When an N atom (bonded to 2 C and Hf; N-C 1.45 Å, N-Hf 2.07 Å; one of 2 alike) of intact adsorbed Hf(NMe2)4 on hydroxylated monoclinic HfO2(-111), with 2.3 terminal OH, 2.3 bridging OH and 2.3 H2O per nm² (coverage 0.76 per nm²) is calculated with r2SCAN on r2SCAN+rVV10 geometries (remark: at best metastable, as a reacted form is lower; a bond of the surface opens), the ground-state QTAIM charge of N is -1.28 e, the Bader charge of N with the core hole (hole charge included) is -1.20 e and the Bader electrons gained by the adsorbate upon core-hole creation (overestimates the charge transfer) is 0.13.